Within r2SCAN, Al$_{2}$CuNi$_{3}$ (101) in P4/mmm (8.2 Å thick film) is found to have a density of states within about 0.2 eV of the Fermi level of 0.532 states/eV per atom.
The (001) surface of Au5Cu2 in C2/c (7.3 Å film) was studied in PBEsol (remark: doubtful: the cells may differ in a second way, such as a distortion that only some of them made, so their differences needn't come from the stated change), where its density of states within about 0.2 eV of the Fermi level equals 0.326 states/eV per atom.
A (001) film of TaPt2 (about 8 Å thick ({11-20} on the underlying hexagonal axes), with Al for the outermost Ta) was studied in optB88-vdW, where its density of states within about 0.2 eV of the Fermi level equals 0.594 states/eV per atom.
AlAu (0001) in P6$_{3}$/mcm (7.1 Å thick film) was studied in r2SCAN+SOC (remark: doubtful), where its density of states within about 0.2 eV of the Fermi level equals 0.394 states/eV per atom.
Within LDA, AlPt$_{8}$ (100) in I4/mmm (12.4 Å thick film) is found to have a density of states within about 0.2 eV of the Fermi level of 1.165 states/eV per atom.
SnIr$_{2}$U$_{2}$ (100) in P4/mbm (3.8 Å thick film) was studied in PBEsol+SOC, where its density of states within about 0.2 eV of the Fermi level equals 2.116 states/eV per atom, its largest spin moment on one atom equals 1.463 μB and its largest orbital moment on one atom, in size equals 1.460 μB.
Within r2SCAN, In$_{2}$CuNiPd (11$\bar{2}$0) in P3m1 (4.3 Å thick film) (remark: doubtful) is found to have a density of states within about 0.2 eV of the Fermi level of 0.616 states/eV per atom.
Within r2SCAN, the (110) surface of Ti2CoZn in P4/mmm (4.2 Å film) is found to have a density of states within about 0.2 eV of the Fermi level of 1.160 states/eV per atom.
La$_{4}$Sr in I4/mmm was studied in r2SCAN+D3(BJ)+SOC, where its density of states within about 0.2 eV of the Fermi level equals 1.393 states/eV per atom.
The (0001) surface of TaZn3 in P63/mmc (15.5 Å film) was studied in HSE06, where its density of states within about 0.2 eV of the Fermi level equals 0.322 states/eV per atom.
Within PBEsol, Zn$_{2}$AgY$_{3}$ (101) in P4/mmm (6.7 Å thick film) is found to have a density of states within about 0.2 eV of the Fermi level of 1.204 states/eV per atom.
PtV$_{2}$ (001) in Fmmm (5.9 Å thick film) was studied in LDA (VWN), where its density of states within about 0.2 eV of the Fermi level equals 1.494 states/eV per atom.
GaZnCa$_{6}$ (100) in I4/mmm (7.8 Å thick film) was studied in PBEsol, where its density of states within about 0.2 eV of the Fermi level equals 1.031 states/eV per atom.
GaRh$_{3}$ (100) in Pmmn (6.6 Å thick film) was studied in r2SCAN, where its density of states within about 0.2 eV of the Fermi level equals 1.125 states/eV per atom.
RuB (ruthenium monoboride) in P6$_{3}$/mmc was studied in HSE06, where its density of states within about 0.2 eV of the Fermi level equals 0.192 states/eV per atom and its mean Fermi velocity equals 8.785 10⁵ m/s.
TiWHf$_{2}$C$_{4}$ (11$\bar{2}$0) in R3m (6.3 Å thick film) was studied in PBEsol, where its density of states within about 0.2 eV of the Fermi level equals 0.407 states/eV per atom.